Calculated properties

According to LAK on r2SCAN geometries, a Zn atom (bonded to 4 O; 3.54 Å from the defect) at interstitial H (charge -1; as a hydroxyl; nearest metals Zn at 2.3 Å, In at 2.5 Å, In at 2.6 Å, In at 3.0 Å and Ga at 3.5 Å) in amorphous InGaZnO4 of low density (5.53 g/cm³) (remark: such values missed their lab check; a learned potential made the glass; metals trap two of the electrons, and in HSE06 such forms are almost never as stable as charge +1; includes a lasting rearrangement of the glass) has a ⁶⁷Zn C_Q of 20.8 MHz.